DFT results

LC-ωPBE-D3(BJ)/SMD//B3LYP-D4 run on aqueous Ge-Si scission with NH₂O⁻ as the etching species (GeH(SiH₃)(OH)-SiH₃ cluster for SiGe), 3 further explicit waters, etchant at 1 mol/L, direct path with no adduct (remark: this method missed its lab check; ωB97M-V's barriers for Ge and SiGe are far above those from measured etch rates) finished: Gibbs energy barrier at 25 °C (largest rise from the reactants or any minimum reached first) = 98.8 kJ/mol, log10 of the Eyring rate per bond in s⁻¹ (25 °C, 1 mol/L of etchant) = -4.5
r2SCAN-D4/SMD//B3LYP-D4 run on aqueous reaction Y(OH)₂(H₂O)-OSi(OH)₃ + H₃PO₄ (Y–O cleavage, Y silicate cluster model), 3 further explicit waters, etchant at 1 mol/L, an alternative to the lowest path found, a path on which the metal first binds the new group (remark: this method missed its lab check; the metal has fewer neighbors than in many solids, so may react far more easily than its film; the metal may hold too few waters; ωB97M-V's barriers on metals are below measured ones; forms with a further bridge, which can be much lower, were left out) finished: Gibbs energy barrier at 25 °C (largest rise from the reactants or any minimum reached first) = 44.4 kJ/mol
r2SCAN-D4/SMD//B3LYP-D4 run on the aqueous cleavage of the Si-Si bond of SiF3-Si(SiH3)(GeH3)2 (a cluster model of SiGe) by water, 3 further explicit waters, in pure water, associative path (remark: this method missed its lab check) finished: Gibbs energy barrier at 25 °C (largest rise from the reactants or any minimum reached first) = 66.4 kJ/mol, log10 of the Eyring rate per bond in s⁻¹ (25 °C, in pure water) = 1.2
ωB97M-V/SMD//B3LYP-D4 run on oxidative attack of H₂O₂ together with HCl on the Si–Si bond of the silicon model cluster SiH(OH)₂-SiH₃ in water, 3 further explicit waters, etchant at 1 mol/L, its parts already together, multistep oxidation (remark: this method missed its lab check) finished: Gibbs energy barrier at 25 °C (largest rise from the reactants or any minimum reached first) = 93.3 kJ/mol, log10 of the Eyring rate per bond in s⁻¹ (25 °C, 1 mol/L of preassociated etchant) = -3.6
PBE0-D3(BJ)/SMD//B3LYP-D4 run on aqueous oxidation of the Si-Si bond of Si(NH2)3-SiH3 (a cluster model of silicon-rich nitride) by peracetic acid, 3 further explicit waters, etchant at 1 mol/L, multistep oxidation (remark: this method missed its lab check) finished: Gibbs energy barrier at 25 °C (largest rise from the reactants or any minimum reached first) = 34.3 kJ/mol, log10 of the Eyring rate per bond in s⁻¹ (25 °C, 1 mol/L of etchant) = 6.8
ωB97M-V/C-PCM//B3LYP-D4 run on aqueous Y(OH)₂(H₂O)-OY(OH)₂(H₂O) + F⁻ reaction (Y–O cleavage, Y₂O₃ cluster model), 3 further explicit waters, etchant at 1 mol/L, a path on which the metal first binds the new group (remark: this method missed its lab check; rough, as its top isn't a saddle; the metal has fewer neighbors than in many solids, so may react far more easily than its film; the metal may hold too few waters; ωB97M-V's barriers on metals are below measured ones; forms with a further bridge, which can be much lower, were left out) finished: Gibbs energy barrier at 25 °C (largest rise from the reactants or any minimum reached first) = 30.6 kJ/mol, log10 of the Eyring rate per bond in s⁻¹ (25 °C, 1 mol/L of etchant) = 7.4
ωB97M-V/SMD//B3LYP-D4 run on the aqueous cleavage of the Sc-O bond of ScCl2(H2O)-OSc(OH)2(H2O) (a cluster model of Sc2O3) by H2O2 (keeping its O-O bond), 3 further explicit waters, etchant at 1 mol/L, a path on which the metal first binds the new group (remark: this method missed its lab check; the metal has fewer neighbors than in many solids, so may react far more easily than its film; the metal may hold too few waters; ωB97M-V's barriers on metals are below measured ones; forms with a further bridge, which can be much lower, were left out) finished: Gibbs energy barrier at 25 °C (largest rise from the reactants or any minimum reached first) = 54.0 kJ/mol, log10 of the Eyring rate per bond in s⁻¹ (25 °C, 1 mol/L of etchant) = 3.3
ωB97M-V/C-PCM//B3LYP-D4 run on aqueous cleavage of the Ga-O bond of Ga(OH)2(H2O)-OIn(OH)2(H2O) (a cluster model of an oxide of In, Ga, Zn or Sn, such as IGZO or ITO) by HF2⁻, 3 further explicit waters, etchant at 1 mol/L, a path on which the metal first binds the new group (remark: this method missed its lab check; rough, as its top isn't a saddle; the metal has fewer neighbors than in many solids, so may react far more easily than its film; the metal may hold too few waters; ωB97M-V's barriers on metals are below measured ones; forms with a further bridge, which can be much lower, were left out) finished: Gibbs energy barrier at 25 °C (largest rise from the reactants or any minimum reached first) = 32.4 kJ/mol, log10 of the Eyring rate per bond in s⁻¹ (25 °C, 1 mol/L of etchant) = 7.1
ωB97M-V/SMD//B3LYP-D4 run on aqueous WO₂(OH)-OWO₂OH + F⁻ reaction (W–O cleavage, WO₃ cluster model), 1 further explicit water, etchant at 1 mol/L, a path on which the metal first binds the new group (remark: this method missed its lab check; rough, as its top isn't a saddle; the metal has fewer neighbors than in many solids, so may react far more easily than its film; the metal may hold too few waters; with so few waters the barrier may be far off; ωB97M-V's barriers on metals are below measured ones; forms with a further bridge, which can be much lower, were left out) finished: Gibbs energy barrier at 25 °C (largest rise from the reactants or any minimum reached first) = 39.7 kJ/mol, log10 of the Eyring rate per bond in s⁻¹ (25 °C, 1 mol/L of etchant) = 5.8
LC-ωPBE-D3(BJ)/SMD//B3LYP-D4 run on neutral hydrolysis in water of the Si–C linkage in Si(OH)₃–CH₂F (cluster model of a low-k film as made or after plasma exposure), 3 further explicit waters, in pure water, an alternative to the lowest path found, associative path (remark: this method missed its lab check) finished: Gibbs energy barrier at 25 °C (largest rise from the reactants or any minimum reached first) = 189.2 kJ/mol
LC-ωPBE-D3(BJ)/SMD//B3LYP-D4 run on the aqueous cleavage of the Si-O bond of Si(OH)3-OH by acid hydrolysis with H3O⁺, 4 further explicit waters, etchant at 1 mol/L, associative path (remark: this method missed its lab check; probably too high, as the hydronium must stay beside the bond) finished: Gibbs energy barrier at 25 °C (largest rise from the reactants or any minimum reached first) = 70.2 kJ/mol, log10 of the Eyring rate per bond in s⁻¹ (25 °C, 1 mol/L of etchant) = 0.5
LC-ωPBE-D3(BJ)/SMD//B3LYP-D4 run on H₃O⁺-assisted hydrolytic cleavage of the Ge–O linkage of Ge(OH)₃-OSiH₃ (a molecular model of SiGe oxide) in water, 1 further explicit water, etchant at 1 mol/L, associative path (remark: this method missed its lab check; with so few waters the barrier may be far off) finished: Gibbs energy barrier at 25 °C (largest rise from the reactants or any minimum reached first) = 64.9 kJ/mol, log10 of the Eyring rate per bond in s⁻¹ (25 °C, 1 mol/L of etchant) = 1.4
ωB97M-V/C-PCM//B3LYP-D4 run on the aqueous cleavage of the Si-H bond of SiH(CH3)2-H (a cluster model of hydrogen-rich SiC or SiCO) by water, 3 further explicit waters, in pure water, direct path with no adduct (remark: this method missed its lab check) finished: Gibbs energy barrier at 25 °C (largest rise from the reactants or any minimum reached first) = 157.6 kJ/mol, log10 of the Eyring rate per bond in s⁻¹ (25 °C, in pure water) = -14.8
ωB97M-V/C-PCM//B3LYP-D4 run on Si-Si bond-breaking attack of OH⁻(aq) on the SiF₃-SiH₂F cluster model of silicon, 3 further explicit waters, etchant at 1 mol/L, associative path (remark: this method missed its lab check) finished: Gibbs energy barrier at 25 °C (largest rise from the reactants or any minimum reached first) = 75.5 kJ/mol, log10 of the Eyring rate per bond in s⁻¹ (25 °C, 1 mol/L of etchant) = -0.4
PBE0-D3(BJ)/SMD//B3LYP-D4 run on aqueous cleavage of the Si-O bond of Si(OH)3-OAl(OH)3⁻ (a cluster model of a silicate of Al) by acid hydrolysis with H3O⁺, 3 further explicit waters, etchant at 1 mol/L, an alternative to the lowest path found, associative path (remark: this method missed its lab check; the metal has fewer neighbors than in many solids, so may react far more easily than its film; the metal may hold too few waters; forms with a further bridge, which can be much lower, were left out) finished: Gibbs energy barrier at 25 °C (largest rise from the reactants or any minimum reached first) = 85.8 kJ/mol
ωB97M-V/C-PCM//B3LYP-D4 run on breaking of an edge Si-H bond in SiH-H by the NH₂O⁻ anion in water, on a ten-atom silicon cage with H caps mimicking a (100) face, 3 further explicit waters, etchant at 1 mol/L, associative path (remark: this method missed its lab check) finished: Gibbs energy barrier at 25 °C (largest rise from the reactants or any minimum reached first) = 68.7 kJ/mol, log10 of the Eyring rate per bond in s⁻¹ (25 °C, 1 mol/L of etchant) = 0.8